formula & space group & method & formation energy [eV atom⁻¹] \\
\hline
KGdAu2Sb2 & P-3m1 & r2SCAN+rVV10 & -0.77 \\
NbMn3Rh4 & P4/mmm & DFT (r2SCAN) & -0.53 \\
SnVY & P4/nmm & DFT (r2SCAN) & -0.46 \\
Y$_{3}$Ba$_{4}$F$_{17}$ & P1 & DFT (r2SCAN) & -4.38 \\
Rb2Na2GeS4 & C2/c & r2SCAN+rVV10 & -1.20 \\
NpCa$_{2}$Na$_{2}$O$_{6}$ & C2/m & r2SCAN+U & -2.85 \\
Au$_{11}$NiSr & C2/m & DFT (r2SCAN) & -0.20 \\
BaNaClF$_{2}$ & P4mm & DFT (r2SCAN) & -3.29 \\
Cs2NiPuO6 & P-3m1 & r2SCAN+U & -1.79 \\
marcasite-type manganese diantimonide & - & DFT (r2SCAN) & -0.11 \\
Ni$_{2}$Ca$_{3}$As$_{4}$ & C2/m & DFT (r2SCAN) & -0.90 \\
C$_{13}$H$_{21}$NO$_{2}$ & P-1 & r2SCAN+rVV10 & -0.25 \\